DFT results

The carbon–sulfur complex (C<sub>Si</sub>–S<sub>Si</sub>) in diamond cubic Si (charge +1, C3v symmetry, atom: the defect's C, with 3 Si as neighbours) was studied in r2SCAN, where its Einstein frequency along the stiffest axis (all other atoms fixed) equals 664 cm^-1, its Einstein wavenumber along the intermediate principal axis (all other atoms fixed) equals 658 cm^-1 and its ν̃_E (softest axis, all other atoms fixed) equals 364 cm^-1. A fluorine-on-oxygen substitution in monoclinic HfO<sub>2</sub> [P2<sub>1</sub>/c] (charge +1, at a 3-fold site of O, C1 symmetry, atom: the defect's F, with 3 Hf and 2 O as neighbours) was studied in r2SCAN, where its Einstein frequency along the stiffest axis (all other atoms fixed) equals 470 cm^-1, its Einstein wavenumber along the intermediate principal axis (all other atoms fixed) equals 351 cm^-1 and its ν̃_E (softest axis, all other atoms fixed) equals 210 cm^-1. The fluorine–fluorine complex (F<sub>O</sub>–F<sub>O</sub>) in alpha-quartz O<sub>2</sub>Si [P3<sub>2</sub>21] (charge 0, C1 symmetry, atom: the defect's F with the longer distance to its nearest Si, with 1 Si as neighbours) was studied in r2SCAN (remark: the structure may be metastable in r2SCAN), where its Einstein frequency along the stiffest axis (all other atoms fixed) equals 675 cm^-1, its Einstein wavenumber along the intermediate principal axis (all other atoms fixed) equals 290 cm^-1 and its ν̃_E (softest axis, all other atoms fixed) equals 191 cm^-1. Within r2SCAN, the carbon–vacancy complex (C<sub>Al</sub>–V<sub>O</sub>) in corundum (Al<sub>2</sub>O<sub>3</sub>) (charge +3, C1 symmetry, atom: the defect's C, with 3 O as neighbours) is found to have an Einstein frequency along the stiffest axis (all other atoms fixed) of 1294 cm^-1, an Einstein wavenumber along the intermediate principal axis (all other atoms fixed) of 1259 cm^-1 and a ν̃_E (softest axis, all other atoms fixed) of 712 cm^-1. An oxygen-on-carbon substitution in 4H-CSi (4H polytype, charge 0, Cs symmetry, atom: the defect's O, with 2 Si as neighbours) was studied in r2SCAN, where its Einstein frequency along the stiffest axis (all other atoms fixed) equals 795 cm^-1, its Einstein wavenumber along the intermediate principal axis (all other atoms fixed) equals 391 cm^-1 and its ν̃_E (softest axis, all other atoms fixed) equals 299 cm^-1. The carbon–oxygen complex (C<sub>Si</sub>–O<sub>i</sub>) in beta-N<sub>4</sub>Si<sub>3</sub> [P6<sub>3</sub>/m] (charge -2, C1 symmetry, atom: the defect's O, with 1 C as neighbours) was studied in r2SCAN (remark: further local modes may be missing), where its Einstein frequency along the stiffest axis (all other atoms fixed) equals 1112 cm^-1, its Einstein wavenumber along the intermediate principal axis (all other atoms fixed) equals 506 cm^-1 and its ν̃_E (softest axis, all other atoms fixed) equals 284 cm^-1.